SnSi<sub>4</sub>C in Cm, No. 8 was studied in optB88-vdW, where its density of states within about 0.4 eV of the Fermi level equals 0.131 states/eV per atom.
the La<sub>2</sub>WO<sub>6</sub> (010) surface in Pmn2<sub>1</sub>, No. 31 (8.8 Å slab) was studied in HISS+SOC (remark: doubtful: it includes the strain energy of another functional's geometry), where its surface energy equals 0.67 J/m².
The Au<sub>Ti</sub> defect in L12 TiPd<sub>3</sub> (on 1 of 8 sublattice sites) was studied in LDA (remark: doubtful: it includes the strain energy of another functional's geometry), where its substitution energy equals 1.86 eV.
Within optPBE-vdW, the In<sub>2</sub>Al<sub>2</sub>AsSb<sub>3</sub> (010) surface in P1, No. 1 (4.4 Å slab) is found to have a calculated smallest direct gap of 1.475 eV.
the Ti<sub>3</sub>GeC (110) surface in Cmcm, No. 63 (6.0 Å slab) was studied in r²SCAN, where its work function equals 3.47 eV.
The Ba<sub>Sr</sub> defect in SrTiVO<sub>5</sub> in C2/c, No. 15 (on 1 of 4 sublattice sites) was studied in AM05 (remark: doubtful: it includes the strain energy of another functional's geometry), where its substitution energy equals 0.21 eV.
Within r²SCAN, In2Al2N3P in P3m1 is found to have a lattice constant a of 3.425 Å, a lattice constant c of 11.68 Å, a density of 4.992 g/cm³, a mean distance to the nearest neighbour of 2.034 Å and a shortest distance between two atoms of 1.872 Å.
Within LDA, Ru<sub>4</sub>NiAl<sub>5</sub> in P4/mmm, No. 123 is found to have a density of states within about 0.2 eV of the Fermi level of 0.632 states/eV per atom.
the YScPd<sub>2</sub> (110) surface in P4/mmm, No. 123 (9.5 Å slab) was studied in r²SCAN, where its work function equals 3.26 eV.
Within HSE, Pt4CuAl3 in Fmmm (remark: doubtful: it includes the strain energy of another functional's geometry) is found to have a formation energy of -1.02 eV per atom.
MnPd4Pt in C2/m was studied in r²SCAN (remark: not the ground state), where its density equals 12.50 g/cm³, its mean distance to the nearest neighbour equals 2.755 Å, its lattice constant a equals 4.778 Å, its lattice constant b equals 8.343 Å, its lattice constant c equals 4.770 Å and its β of the conventional cell equals 109.3 °.
Mo2WMn6Si3 in C2/m was studied in HSE, where its density of states within about 0.4 eV of the Fermi level equals 0.150 states/eV per atom, its shear modulus (Hill average) equals 175.7 GPa, its Young's modulus (Hill average) equals 438.5 GPa, its highest zone-centre vibration of the computed cell equals 365.1 cm⁻¹, its energy of mixing from WMn2Si and MoMn2Si in the P4/mmm structure equals 0.628 meV/atom and its Poisson's ratio (Hill average) equals 0.248.
MoRuAl<sub>4</sub> in Cmmm, No. 65 was studied in GGA-PBEsol, where its lowest optical phonon at the zone centre (negative if imaginary) equals -90.66 cm⁻¹.
the YLuO<sub>3</sub> (0001) surface in R-3, No. 148 (9.9 Å slab) was studied in HSE, where its calculated smallest direct gap equals 3.740 eV.
the Au<sub>2</sub>CuSn<sub>3</sub> (11-20) surface in P6<sub>3</sub>22, No. 182 (7.4 Å slab) was studied in HISS, where its work function equals 4.40 eV.
Ag<sub>2</sub>GeSSe<sub>2</sub> in Cmc2<sub>1</sub>, No. 36 was studied in PET-OMAD-S (machine-learned potential), where its volume equals 23.5 Å³ per atom.
the rubidium hexafluorobismuthate (11-20) surface in R-3, No. 148 (11.7 Å slab) was studied in HISS, where its ionization potential equals 12.32 eV.
A neutral Sb-on-Sc antisite in SrScSb in I4/mmm (30-atom cell) was studied in GGA-PBEsol, where its density of states within about 0.4 eV of the Fermi level equals 0.909 states/eV per atom.
The neutral Al<sub>Zr</sub> defect (site 1 of 3) in Zr<sub>3</sub>CrAl<sub>2</sub>C<sub>2</sub> in P3m1, No. 156 (simulation box of 32 atoms) was studied in PBEsol+DMFT, where its largest lasting moment of a d shell in the paramagnet equals 1.198 μB and its largest instantaneous moment of a d shell equals 2.315 μB.
Within r²SCAN, the S<sub>Se</sub> defect (site 2 of 4) in TlSbSe<sub>2</sub> in P1, No. 1 (on 1 of 24 sublattice sites) is found to have a substitution energy of 0.00 eV.
AgCu5P in P4/mmm was studied in HSE, where its density of states within about 0.4 eV of the Fermi level equals 0.197 states/eV per atom.
Y<sub>6</sub>RuSb<sub>2</sub> in P-62m, No. 189 was studied in GGA-PBEsol, where its bulk modulus equals 68 GPa.
Bi<sub>3</sub>Sb<sub>3</sub>O<sub>3</sub>AsS<sub>5</sub> in Cm, No. 8 (close dopant pair) was studied in HSE06+D3(BJ) (remark: doubtful: it includes the strain energy of another functional's geometry), where its interaction energy of the pair (negative for attraction) equals -0.329 eV.
Within HSE, Pb substituting for Tl in RbTlI2 in R3m (1 in 7) (remark: doubtful) is found to have a calculated gap between filled and empty levels of 0.803 eV and a largest spin moment on one atom of 0.501 μB.
the Nb<sub>2</sub>Sn<sub>3</sub> (001) surface in Cmce, No. 64 (7.1 Å slab) was studied in HSE, where its calculated band gap equals 0.00 eV.
The neutral O<sub>i</sub> defect in MnSb<sub>4</sub>Se<sub>7</sub> in C2/m, No. 12 (simulation box of 36 atoms) was studied in r²SCAN (remark: not the ground state; doubtful: the moment doesn't fit the electron count, so bands are partly filled on this k-mesh), where its net spin moment of the cell equals 13.5 μB and its largest spin moment on one atom equals 4.389 μB.
The neutral V<sub>Mo</sub> defect in MoCo<sub>3</sub> in I4/mmm, No. 139 (simulation box of 32 atoms) was studied in GGA-PBEsol, where its density of states within about 0.4 eV of the Fermi level equals 1.245 states/eV per atom, its spin polarisation near the Fermi level equals -22.88 %, its net spin moment of the cell equals 17.43 μB and its largest spin moment on one atom equals 1.261 μB.
Within HSE03, Zr<sub>3</sub>Ni<sub>4</sub>Si<sub>4</sub> in Immm, No. 71 is found to have a density of states within about 0.4 eV of the Fermi level of 0.298 states/eV per atom.
Within r²SCAN, Cd2HgS3 in Cmc21 is found to have a formation energy of -0.63 eV per atom.
The P<sub>O</sub> defect (site 2 of 3) in Sr<sub>3</sub>Hf<sub>2</sub>O<sub>7</sub> in Ccce, No. 68 (on 1 of 14 sublattice sites) was studied in r²SCAN, where its lattice constant a equals 5.762 Å, its lattice constant b equals 22.10 Å, its lattice constant c equals 5.758 Å, its mean distance from the doped site to its nearest neighbour equals 2.603 Å and its change in volume per atom equals 4.972 %.
Within HSE, the neutral V<sub>Au</sub> defect in MgAuSb in I-4m2, No. 119 (in-plane strain: -2% biaxial, plane: (001), cell size: 24 atoms, μ<sub>i</sub> = μ<sub>i</sub>(pure element)) (remark: doubtful: it includes the strain energy of another functional's geometry) is found to have a formation energy of 0.63 eV.
The neutral V<sub>In</sub> defect (site 3 of 3) in In<sub>3</sub>Al<sub>2</sub>P<sub>4</sub>Sb in Cm, No. 8 (simulation box of 30 atoms) was studied in optB86b-vdW, where its calculated gap between filled and empty levels equals 0.000 eV.